Relaxed structures from a DFT study of the etch step (*Ge)2(*GeCl)SiCl + Cl(g) → (*Ge)(*GeCl)SiCl2 + *Ge• (Cl• breaking the Si-Ge back bond, from the Si side; Ge in place of three of the site's Si neighbours) on Si(100)-(2×1), with one Cl on each dimer atom

They can include metastable forms and reference structures, such as a clean host or a free molecule. Learned potentials proposed many of the starting structures, and made any amorphous part.

A slab (Cl8Ge3H16Si53), relaxed in r2SCAN+rVV10 with the first 32 atoms held:
80
Lattice="10.8715 0 0 0 10.8715 0 0 0 25" pbc="T T F"
H 0.805 0.805 6.004
H 6.24 0.804 6
H 1.913 1.913 6.004
H 7.35 1.914 6
H 3.523 3.523 6.004
H 8.958 3.522 6
H 4.63 4.63 6.004
H 10.068 4.632 6
H 0.804 6.24 6
H 6.241 6.241 6.004
H 1.914 7.35 6
H 7.348 7.348 6.004
H 3.522 8.958 6
H 8.959 8.959 6.004
H 4.632 10.068 6
H 10.066 10.066 6.004
Si 0 0 6.927
Si 5.436 0 6.927
Si 2.718 2.718 6.927
Si 8.154 2.718 6.927
Si 0 5.436 6.927
Si 5.436 5.436 6.927
Si 2.718 8.154 6.927
Si 8.154 8.154 6.927
Si 4.077 1.359 8.286
Si 9.513 1.359 8.286
Si 1.359 4.077 8.286
Si 6.795 4.077 8.286
Si 4.077 6.795 8.286
Si 9.513 6.795 8.286
Si 1.359 9.513 8.286
Si 6.795 9.513 8.286
Si 8.131 0.023 9.644
Si 5.458 2.695 9.645
Si 10.851 2.74 9.641
Si 8.173 5.416 9.642
Si 2.7 5.453 9.646
Si 0.02 8.134 9.641
Si 5.414 8.174 9.641
Si 2.738 10.853 9.642
Si 1.359 1.361 10.925
Si 4.081 4.072 10.931
Si 6.792 6.795 10.924
Si 9.511 9.514 10.923
Si 6.795 1.359 11.083
Si 9.511 4.077 11.071
Si 1.358 6.795 11.07
Si 4.077 9.514 11.071
Si 10.868 0.004 12.245
Si 2.727 2.705 12.249
Si 5.448 5.426 12.249
Si 8.149 8.157 12.245
Si 8.164 2.716 12.476
Si 10.856 5.451 12.458
Si 2.703 8.169 12.458
Si 5.437 10.861 12.476
Si 9.575 1.287 13.733
Si 3.994 1.387 13.723
Si 6.766 4.159 13.723
Si 9.45 6.869 13.718
Si 6.867 9.45 13.733
Si 1.285 9.575 13.718
Ge 1.402 4.014 13.764
Ge 4.139 6.752 13.764
Si 10.369 8.656 14.934
Si 8.66 10.365 14.943
Si 2.21 0.476 14.95
Si 0.488 2.171 14.977
Ge 4.939 3.214 14.956
Si 3.205 4.949 15.013
Si 7.678 5.944 14.95
Si 5.983 7.665 14.976
Cl 0.005 2.65 16.916
Cl 2.727 5.426 16.948
Cl 8.193 5.421 16.871
Cl 0.003 8.149 16.864
Cl 5.502 8.148 16.916
Cl 2.732 10.833 16.871
Cl 8.173 10.852 16.88
Cl 5.487 2.667 16.977

A slab (Cl9Ge3H16Si53, net moment 1 μB), relaxed in r2SCAN+rVV10 with the first 32 atoms held:
81
Lattice="10.8715 0 0 0 10.8715 0 0 0 25" pbc="T T F"
H 0.805 0.805 6.004
H 6.24 0.804 6
H 1.913 1.913 6.004
H 7.35 1.914 6
H 3.523 3.523 6.004
H 8.958 3.522 6
H 4.63 4.63 6.004
H 10.068 4.632 6
H 0.804 6.24 6
H 6.241 6.241 6.004
H 1.914 7.35 6
H 7.348 7.348 6.004
H 3.522 8.958 6
H 8.959 8.959 6.004
H 4.632 10.068 6
H 10.066 10.066 6.004
Si 0 0 6.927
Si 5.436 0 6.927
Si 2.718 2.718 6.927
Si 8.154 2.718 6.927
Si 0 5.436 6.927
Si 5.436 5.436 6.927
Si 2.718 8.154 6.927
Si 8.154 8.154 6.927
Si 4.077 1.359 8.286
Si 9.513 1.359 8.286
Si 1.359 4.077 8.286
Si 6.795 4.077 8.286
Si 4.077 6.795 8.286
Si 9.513 6.795 8.286
Si 1.359 9.513 8.286
Si 6.795 9.513 8.286
Si 8.13 0.023 9.645
Si 5.459 2.695 9.646
Si 10.852 2.74 9.642
Si 8.172 5.416 9.643
Si 2.701 5.453 9.647
Si 0.019 8.135 9.641
Si 5.413 8.174 9.643
Si 2.738 10.853 9.643
Si 1.358 1.362 10.925
Si 4.081 4.071 10.932
Si 6.791 6.795 10.926
Si 9.511 9.515 10.923
Si 6.795 1.359 11.084
Si 9.511 4.076 11.071
Si 1.359 6.796 11.069
Si 4.078 9.514 11.073
Si 10.868 0.005 12.245
Si 8.149 8.158 12.244
Si 2.728 2.705 12.252
Si 5.448 5.424 12.251
Si 8.165 2.715 12.481
Si 10.857 5.452 12.461
Si 2.701 8.169 12.464
Si 5.437 10.863 12.483
Si 9.576 1.284 13.735
Si 3.992 1.389 13.73
Si 6.768 4.16 13.725
Si 9.451 6.872 13.716
Si 6.868 9.448 13.733
Si 1.283 9.579 13.718
Ge 1.398 4.011 13.765
Ge 4.143 6.753 13.766
Si 10.372 8.653 14.944
Si 2.213 0.471 14.967
Si 0.491 2.165 14.989
Ge 4.944 3.215 14.966
Si 3.205 4.946 15.024
Si 7.684 5.943 14.955
Si 5.99 7.662 14.988
Si 8.663 10.361 14.952
Cl 0.002 2.651 16.92
Cl 8.203 5.416 16.869
Cl 0.028 8.141 16.854
Cl 5.501 8.131 16.916
Cl 2.732 10.802 16.872
Cl 8.172 10.852 16.882
Cl 5.492 2.663 16.98
Cl 2.689 5.398 16.956
Cl 2.729 7.565 19.056

A slab (Cl9Ge3H16Si53, net moment 1 μB), relaxed in r2SCAN+rVV10 with the first 32 atoms held:
81
Lattice="10.8715 0 0 0 10.8715 0 0 0 25" pbc="T T F"
H 0.805 0.805 6.004
H 6.24 0.804 6
H 1.913 1.913 6.004
H 7.35 1.914 6
H 3.523 3.523 6.004
H 8.958 3.522 6
H 4.63 4.63 6.004
H 10.068 4.632 6
H 0.804 6.24 6
H 6.241 6.241 6.004
H 1.914 7.35 6
H 7.348 7.348 6.004
H 3.522 8.958 6
H 8.959 8.959 6.004
H 4.632 10.068 6
H 10.066 10.066 6.004
Si 0 0 6.927
Si 5.436 0 6.927
Si 2.718 2.718 6.927
Si 8.154 2.718 6.927
Si 0 5.436 6.927
Si 5.436 5.436 6.927
Si 2.718 8.154 6.927
Si 8.154 8.154 6.927
Si 4.077 1.359 8.286
Si 9.513 1.359 8.286
Si 1.359 4.077 8.286
Si 6.795 4.077 8.286
Si 4.077 6.795 8.286
Si 9.513 6.795 8.286
Si 1.359 9.513 8.286
Si 6.795 9.513 8.286
Si 8.131 0.023 9.645
Si 5.458 2.695 9.644
Si 10.852 2.74 9.641
Si 8.173 5.415 9.642
Si 2.7 5.454 9.646
Si 0.019 8.134 9.64
Si 5.413 8.175 9.641
Si 2.738 10.852 9.642
Si 1.359 1.361 10.925
Si 4.081 4.071 10.93
Si 6.794 6.798 10.922
Si 9.512 9.514 10.923
Si 6.793 1.359 11.083
Si 9.513 4.077 11.071
Si 1.358 6.796 11.07
Si 4.077 9.514 11.073
Si 10.869 0.003 12.245
Si 2.728 2.705 12.25
Si 5.452 5.424 12.244
Si 8.15 8.158 12.246
Si 8.165 2.715 12.474
Si 10.856 5.453 12.459
Si 2.699 8.171 12.462
Si 5.436 10.862 12.479
Si 9.574 1.284 13.729
Si 3.99 1.386 13.727
Si 6.771 4.164 13.719
Si 9.45 6.871 13.72
Si 6.868 9.451 13.733
Si 1.286 9.581 13.725
Ge 1.397 4.01 13.763
Ge 4.149 6.757 13.758
Si 10.371 8.657 14.938
Si 8.661 10.365 14.947
Si 2.206 0.482 14.965
Si 0.478 2.173 14.98
Ge 4.957 3.204 14.956
Si 3.215 4.936 14.998
Si 7.681 5.945 14.956
Si 5.987 7.667 14.982
Cl 10.845 2.676 16.899
Cl 8.191 5.426 16.875
Cl 2.758 5.495 16.931
Cl 0.005 8.149 16.865
Cl 5.498 8.158 16.914
Cl 8.176 10.849 16.883
Cl 2.728 10.851 16.883
Cl 5.531 2.665 16.961
Cl 2.694 3.647 19.095

A slab (Cl9Ge3H16Si53, net moment 1 μB), relaxed in r2SCAN+rVV10 with the first 32 atoms held:
81
Lattice="10.8715 0 0 0 10.8715 0 0 0 25" pbc="T T F"
H 0.805 0.805 6.004
H 6.24 0.804 6
H 1.913 1.913 6.004
H 7.35 1.914 6
H 3.523 3.523 6.004
H 8.958 3.522 6
H 4.63 4.63 6.004
H 10.068 4.632 6
H 0.804 6.24 6
H 6.241 6.241 6.004
H 7.348 7.348 6.004
H 1.914 7.35 6
H 3.522 8.958 6
H 8.959 8.959 6.004
H 4.632 10.068 6
H 10.066 10.066 6.004
Si 0 0 6.927
Si 5.436 0 6.927
Si 2.718 2.718 6.927
Si 8.154 2.718 6.927
Si 0 5.436 6.927
Si 5.436 5.436 6.927
Si 2.718 8.154 6.927
Si 8.154 8.154 6.927
Si 4.077 1.359 8.286
Si 9.513 1.359 8.286
Si 1.359 4.077 8.286
Si 6.795 4.077 8.286
Si 4.077 6.795 8.286
Si 9.513 6.795 8.286
Si 1.359 9.513 8.286
Si 6.795 9.513 8.286
Si 8.125 0.024 9.645
Si 5.448 2.697 9.643
Si 10.857 2.738 9.646
Si 8.19 5.409 9.642
Si 2.699 5.452 9.65
Si 0.023 8.122 9.635
Si 5.411 8.18 9.64
Si 2.732 10.867 9.643
Si 1.361 1.372 10.947
Si 4.064 4.059 10.94
Si 6.798 6.794 10.901
Si 9.507 9.498 10.902
Si 6.778 1.363 11.081
Si 9.537 4.078 11.089
Si 1.361 6.793 11.079
Si 4.074 9.53 11.065
Si 5.453 5.417 12.215
Si 8.148 8.148 12.23
Si 10.86 10.851 12.221
Si 2.718 2.716 12.305
Si 2.699 8.185 12.448
Si 5.416 0.005 12.49
Si 8.157 2.717 12.459
Si 0.017 5.448 12.507
Si 9.537 1.243 13.677
Si 6.783 4.193 13.694
Ge 4.17 6.766 13.684
Si 9.453 6.874 13.716
Si 6.853 9.441 13.703
Si 1.284 9.584 13.718
Si 3.981 1.403 13.781
Ge 1.411 3.998 13.869
Si 7.675 5.968 14.947
Si 10.362 8.661 14.923
Si 8.642 10.338 14.925
Si 2.169 0.475 14.997
Si 0.379 2.129 14.974
Ge 5.047 3.21 14.991
Si 5.975 7.668 14.959
Si 3.034 4.49 15.606
Cl 2.803 6.346 16.485
Cl 5.959 2.439 16.801
Cl 10.363 2.601 16.772
Cl 8.143 5.477 16.885
Cl 5.583 8.231 16.894
Cl 10.77 8.187 16.883
Cl 2.687 10.666 16.867
Cl 8.203 10.711 16.893
Cl 2.631 3.279 17.242

A slab (Cl9Ge3H16Si53, net moment 1 μB), relaxed in r2SCAN+rVV10 with the first 32 atoms held:
81
Lattice="10.8715 0 0 0 10.8715 0 0 0 25" pbc="T T F"
H 0.805 0.805 6.004
H 6.24 0.804 6
H 1.913 1.913 6.004
H 7.35 1.914 6
H 3.523 3.523 6.004
H 8.958 3.522 6
H 4.63 4.63 6.004
H 10.068 4.632 6
H 0.804 6.24 6
H 6.241 6.241 6.004
H 1.914 7.35 6
H 7.348 7.348 6.004
H 3.522 8.958 6
H 8.959 8.959 6.004
H 4.632 10.068 6
H 10.066 10.066 6.004
Si 0 0 6.927
Si 5.436 0 6.927
Si 2.718 2.718 6.927
Si 8.154 2.718 6.927
Si 0 5.436 6.927
Si 5.436 5.436 6.927
Si 2.718 8.154 6.927
Si 8.154 8.154 6.927
Si 4.077 1.359 8.286
Si 9.513 1.359 8.286
Si 1.359 4.077 8.286
Si 6.795 4.077 8.286
Si 4.077 6.795 8.286
Si 9.513 6.795 8.286
Si 1.359 9.513 8.286
Si 6.795 9.513 8.286
Si 8.125 0.024 9.645
Si 5.448 2.696 9.642
Si 10.857 2.739 9.646
Si 8.19 5.409 9.641
Si 2.699 5.452 9.65
Si 0.022 8.122 9.635
Si 5.411 8.18 9.64
Si 2.732 10.867 9.642
Si 1.361 1.372 10.947
Si 4.065 4.059 10.939
Si 6.8 6.794 10.9
Si 9.508 9.499 10.902
Si 6.778 1.363 11.081
Si 9.536 4.078 11.089
Si 1.36 6.793 11.078
Si 4.073 9.53 11.064
Si 5.456 5.419 12.212
Si 8.148 8.148 12.23
Si 10.86 10.851 12.222
Si 2.718 2.716 12.304
Si 2.698 8.186 12.448
Si 5.415 0.006 12.49
Si 8.156 2.717 12.459
Si 0.017 5.448 12.506
Si 9.536 1.243 13.678
Si 6.783 4.192 13.693
Ge 4.172 6.769 13.681
Si 9.453 6.874 13.716
Si 6.851 9.44 13.702
Si 1.283 9.585 13.72
Si 3.981 1.404 13.781
Ge 1.41 3.997 13.867
Si 7.676 5.967 14.946
Si 10.36 8.663 14.925
Si 8.639 10.338 14.925
Si 2.17 0.476 14.997
Si 0.379 2.128 14.975
Ge 5.045 3.214 14.991
Si 5.977 7.666 14.96
Si 3.03 4.495 15.603
Cl 2.788 6.357 16.469
Cl 5.955 2.446 16.803
Cl 10.369 2.6 16.776
Cl 8.146 5.476 16.884
Cl 5.583 8.225 16.896
Cl 10.766 8.193 16.887
Cl 2.689 10.672 16.87
Cl 8.197 10.714 16.892
Cl 2.631 3.292 17.244

A slab (Cl9Ge3H16Si53, net moment 1 μB), relaxed in r2SCAN+rVV10 with the first 32 atoms held:
81
Lattice="10.8715 0 0 0 10.8715 0 0 0 25" pbc="T T F"
H 0.805 0.805 6.004
H 6.24 0.804 6
H 1.913 1.913 6.004
H 7.35 1.914 6
H 3.523 3.523 6.004
H 8.958 3.522 6
H 4.63 4.63 6.004
H 10.068 4.632 6
H 0.804 6.24 6
H 6.241 6.241 6.004
H 1.914 7.35 6
H 7.348 7.348 6.004
H 3.522 8.958 6
H 8.959 8.959 6.004
H 4.632 10.068 6
H 10.066 10.066 6.004
Si 0 0 6.927
Si 5.436 0 6.927
Si 2.718 2.718 6.927
Si 8.154 2.718 6.927
Si 0 5.436 6.927
Si 5.436 5.436 6.927
Si 2.718 8.154 6.927
Si 8.154 8.154 6.927
Si 4.077 1.359 8.286
Si 9.513 1.359 8.286
Si 1.359 4.077 8.286
Si 6.795 4.077 8.286
Si 4.077 6.795 8.286
Si 9.513 6.795 8.286
Si 1.359 9.513 8.286
Si 6.795 9.513 8.286
Si 8.13 0.029 9.644
Si 5.457 2.705 9.641
Si 10.845 2.743 9.639
Si 8.158 5.423 9.643
Si 2.703 5.454 9.649
Si 0.032 8.13 9.635
Si 5.415 8.168 9.645
Si 2.745 10.836 9.642
Si 1.358 1.354 10.9
Si 4.095 4.089 10.939
Si 6.782 6.794 10.945
Si 9.525 9.516 10.901
Si 6.79 1.374 11.08
Si 9.495 4.079 11.063
Si 1.36 6.792 11.078
Si 4.076 9.488 11.088
Si 0.004 0.003 12.228
Si 2.735 2.699 12.212
Si 8.172 8.167 12.222
Si 5.439 5.435 12.303
Si 10.836 5.457 12.447
Si 8.147 2.738 12.489
Si 2.705 8.135 12.506
Si 5.436 10.867 12.459
Si 9.581 1.297 13.701
Si 3.96 1.368 13.692
Ge 1.374 3.975 13.678
Si 9.437 6.871 13.718
Si 6.91 9.489 13.68
Si 1.279 9.571 13.714
Si 6.753 4.172 13.78
Ge 4.156 6.741 13.868
Si 2.185 0.475 14.945
Si 10.362 8.664 14.923
Si 8.684 10.384 14.931
Si 0.482 2.171 14.959
Ge 4.946 3.104 14.987
Si 7.676 5.984 14.999
Si 6.023 7.775 14.975
Si 3.674 5.118 15.609
Cl 1.813 5.335 16.481
Cl 5.716 2.187 16.794
Cl 5.546 8.663 16.771
Cl 2.675 0.007 16.883
Cl 10.786 2.559 16.894
Cl 8.36 5.466 16.87
Cl 10.843 8.249 16.88
Cl 8.315 10.817 16.901
Cl 4.881 5.518 17.246
